1. Al$_2$CaSi$_2$ (P6$_3$/mmc, #194), silicon-site germanium (GeSi), 1 of 12 replaced: DFT-r2SCAN substitutional energy -0.30 eV
2. Mo$_4$Ta$_3$(001) surface (I4/mmm, #139), t$_{film}$ = 11.2 Å: DFT-PBEsol work function Φ 4.01 eV
3. Ga$_5$N$_2$P$_2$As(100) surface (Imm2, #44), t$_{film}$ = 5.5 Å: r2SCAN+SOC (remark: doubtful: it includes the strain energy of another functional's geometry) surface energy per unit area 1.02 J/m^2
4. CdAl$_{11}$Ag$_3$Au$_9$Sr$_6$ (P2, #3): BEEF-vdW DOS near E$_F$ (about ±0.4 eV) 0.478 states/eV per atom
5. V4CrMn3 (P4/mmm): DFT-r2SCAN lattice parameter a 2.862 Å, lattice constant c 11.48 Å, ρ$_{calc}$ 7.427 g/cc, average nearest-neighbor distance 2.477 Å, min. internuclear distance 2.470 Å
6. Fe$_3$Si(0001) surface (P6$_3$/mmc, #194), t$_{film}$ = 6.1 Å: DFT-HSE06 (remark: doubtful) work function Φ 4.68 eV
7. FePSe (P2$_1$/c, #14), neutral iron-site vacancy (VFe), 48-atom cell, μ$_i$ = μ$_i$(pure element): r2SCAN+rVV10 (remark: doubtful: it includes the strain energy of another functional's geometry) formation energy 2.83 eV
8. Ga$_5$Ni (I4/mcm, #140), nickel-site gold (AuNi), 1 of 4 replaced: MACE-MPA-0 (machine-learned potential) substitutional energy 0.86 eV
9. CsSbF$_4$(100) surface (C2, #5), t$_{film}$ = 7.5 Å: DFT-PBEsol computed band gap 4.29 eV
10. Mg2Ag3PdZn2 (Fmmm): PET-OMat-S (machine-learned potential) heat of formation -0.27 eV per atom
11. SnZrHf$_2$Se$_8$ (P2/m, #10), neutral selenium-site vacancy (VSe) (site 4 of 4), 24 atoms per supercell: rVV10 average outward displacement of the defect's nearest neighbors 0.121 Å, largest atomic shift in the host crystal 0.142 Å
12. CoIr$_2$Mo(100) surface (I4/mmm, #139), t$_{film}$ = 5.7 Å: r2SCAN+rVV10 DOS near E$_F$ (about ±0.2 eV) 1.099 states/eV per atom, near-E$_F$ spin polarization -0.02 %, largest atomic spin magnetic moment 2.070 Bohr magnetons